HSE06 predicts that a defect pair of an oxygen interstitial and substitutional hafnium on the yttrium site in cubic Y<sub>2</sub>O<sub>3</sub> (Ia-3) (charge 0, spin 1/2, on the Y site with 6 O at a mean 2.28 Å, about C1 symmetry, nucleus: Y with 7 O at 2.23 to 2.52 Å, 2.52 Å from the atom with the most spin) (remark: this charge is never the stable one; the isotropic part lacks core polarization) has an isotropic ⁸⁹Y hyperfine coupling a of -0.52 MHz and an axial ⁸⁹Y hyperfine coupling b (A∥ = a + 2b) of -1.42 MHz.